Ga5AlN6 (R3) was studied in r²SCAN, where its m_e* equals 0.21 m_0.
Within LDA, CuO (P4_2/mmc) is found to have a density of states N(E) averaged over approximately E_F ± 0.2 eV of 0.526 states/eV per atom and a mean carrier speed at the Fermi energy of 3.148 10⁵ m/s.